Computed values

## Al3AsGaN2P [Pm]
r2SCAN+D3(BJ) results
energy of mixing from GaAl3N3As and GaAl3P3As in the Pm structure: 12.23 meV/atom